{"formula": "3C-silicon carbide", "sg": "#216", "case": "B substitutional on Si complexed with a Si vacancy, 3C polytype, charge -1, spin 1, about Cs symmetry, nucleus: C with 1 B at 1.66 Å and 2 Si at 1.88 Å, 3.58 Å from the atom with the most spin", "xc": "DD-PBE0 on HSE06 geometries", "remark": "the ground state is unsure; may be spin-contaminated", "isotropic ¹³C hyperfine coupling a [MHz]": -20.7, "axial ¹³C hyperfine coupling b (A∥ = a + 2b) [MHz]": -17.8, "net spin on the atom (in its Voronoi cell) [electrons]": -0.417}
{"formula": "diamond (carbon)", "case": "substitutional Sc atom, charge 0, spin 1/2, about Cs symmetry, nucleus: C with 4 C at 1.49 to 1.58 Å and 1 Sc at 2.45 Å, 1.49 Å from the atom with the most spin, mean of 4 alike", "xc": "hybrid DFT (HSE06)", "isotropic ¹³C hyperfine coupling a [MHz]": -12.8, "axial ¹³C hyperfine coupling b (A∥ = a + 2b) [MHz]": 1.37, "net spin on the atom (in its Voronoi cell) [electrons]": 0.001, "net s spin on the atom (in its PAW sphere) [electrons]": -0.002, "net p spin on the atom (in its PAW sphere) [electrons]": -0.005}